| Compound | Space group | Case | Theory | Remark | Result |
|---|---|---|---|---|---|
| AlN | P63mc | cleavage on the (11-22) plane, wurtzite structure, a corrugated cut whose sides interlock by 0.31 Å, with Al outermost on one side and N on the other | r²SCAN | not checked against measurements; may depend on the slab's thickness; this cut was chosen for its relaxed work, and a flat one may break fewer bonds | rigid work of separation (both faces together, unrelaxed) 8.88 J/m²; rigid work of separation per broken bond 2.91 eV |
| amorphous In-Ga-Zn-O (In:Ga:Zn = 2:3:1) | - | O atom (bonded to 2 In and 1 Ga; to 2 In and 2 Ga without the defect; 2.13 Å from the defect) at an O vacancy holding one H (charge +1; as H on metal; the missing O was bonded to 1 In, 1 Ga and 2 Zn; nearest metals Zn at 1.9 Å, Zn at 2.0 Å, Ga at 2.1 Å, In at 2.4 Å and In at 3.3 Å) | r²SCAN | not checked against measurements; a learned potential made the glass; without the cell's charged background, about 0.2 eV higher per unit of positive charge; with the core hole its sign may differ | initial-state O 1s binding-energy shift (relative to its element's mean in the defect-free film) 0.07 eV; initial-state O 1s binding-energy shift (relative to the same atom without the defect) -0.23 eV |
| α-quartz SiO2 | P3_221, #154 | substitutional Zr impurity at the Si site complexed with a substitutional Sn impurity at the Si site (Zr(Si)–Sn(Si)), charge +1, spin 1/2, about C1 symmetry, nucleus: Si with 4 O at 1.59 to 1.63 Å, 3.71 Å from the atom with the most spin | HSE | - | net spin on the atom (in its Voronoi cell) 0.000 electrons |
| V_O–F pair near the SiO2/GaN heterointerface on the polar faces | - | 1.2 Å into the amorphous SiO2 from interface 1, the Ga face, (0001), of GaN against SiO2 | HSE | one site in one model; includes a wider rearrangement of the stack; not checked against measurements | binding energy (positive if bound) relative to a free F atom (Fermi level at the CBM of GaN) 5.74 eV |